We ran r2SCAN+U on MgNiP2O7 [P21, #4] (remark: the magnetic order is undecided) and found that its maximum local moment m_max is 1.69 Bohr magnetons, its Js is 0.00 T and its energy of the lowest non-ferromagnetic order relative to the ferromagnetic state is 0.0 meV per magnetic atom.
We ran r2SCAN+U on Cu2ZnTi2Ta2O12 [Pnnn, #48] and found that its maximum local moment m_max is 0.70 Bohr magnetons, its Js is 0.00 T and its energy of the lowest non-ferromagnetic order relative to the ferromagnetic state is -5 meV per magnetic atom.
When Co6Ni9Ga [P-6m2, #187] is calculated with DFT (r2SCAN), the maximum local moment m_max is 2.09 Bohr magnetons, the Js is 1.17 T, the magnitude of the spin polarization at the Fermi level is 64 % and the energy of the lowest non-ferromagnetic order relative to the ferromagnetic state is 56 meV per magnetic atom.
We ran r2SCAN+U on LiUF6 [R-3] (remark: the magnetic order is undecided) and found that its maximum local moment m_max is 0.88 Bohr magnetons, its Js is 0.10 T and its energy of the lowest non-ferromagnetic order relative to the ferromagnetic state is 0.0 meV per magnetic atom.